Computed values

crystal  space group  system  theory  remark  result
Al4BN4P  R3m, #160  -  r²SCAN  -  calculated band gap Eg 0.00 eV
Pd2GaS3  Cm, #8  -  MACE-MPA-0 (machine-learned potential)  without LO-TO splitting  highest phonon wavenumber at q = 0 (without LO–TO splitting) 379 cm⁻¹
Nb8Ni  Fmmm, #69  at 4 GPa  BLYP  -  DOS within ~0.2 eV of EF 0.988 states/eV per atom
ordered ZnSe0.375Te0.625  P3m1, #156  -  revPBE0  -  calculated lowest direct bandgap 2.260 eV
ordered MoS0.5Se1.5  Pm, #6  -  r2SCAN+rVV10  -  volume per atom 20.7 Å3/atom
ordered In0.5Ga0.5Sb  P4/mmm, #123  under uniaxial strain of +1% in the [110] direction  LDA (VWN)  -  DOS within ~0.2 eV of EF 0.595 states/eV per atom; average Fermi velocity 8.623 10⁵ m/s
carbon ditelluride  Ibam, #72  at 6 GPa  rVV10  -  DOS within ~0.4 eV of EF 0.425 states/eV per atom
Be4ZnS5  I-4m2, #119  -  SCAN0  -  calculated lowest direct bandgap 5.047 eV
CrPd4Au3  I4/mmm, #139  non-spin-polarized  PBEsol  -  lattice parameter a 3.933 angstrom; c-axis length 15.55 angstrom; ρ 14.75 g/cm^3; average nearest-neighbor distance 2.712 angstrom
Sc4TiCd5  P4/mmm  -  PBEsol  -  total magnetic moment per atom 0.07 μB/atom
AuSb3O6  P2/m  -  WC  -  E_form -0.89 eV per atom
UCuP2  P4/nmm, #129  -  PBEsol  -  polycrystalline shear wave velocity 2.595 km s⁻¹; θD from the mean sound velocity 343.0 K